Q: What does r²SCAN give for TaSi3C4 in R3m?
A: The V/N is 11.3 A^3/atom.

Task: estimate the HSE06 result for Na$_{2}$PdNiH$_{6}$ in P$\bar{3}$m1.
Answer: formation enthalpy -0.21 eV atom⁻¹